[r2SCAN+rVV10] CsNpS3Zn (space group Cmcm): a-axis hole effective mass = 0.34 m₀
[r2SCAN+rVV10] Mg4Se5Zn (space group R3m): hole effective mass in the ab plane = 0.89 m₀
[r2SCAN+rVV10] SrPb2US6 (space group R3): hole effective mass in the ab plane = 2.5 m₀, hole effective mass along the c axis = 11 m₀
[r²SCAN] FrHS2O7 (space group P-1): a-axis hole effective mass = 4.4 m₀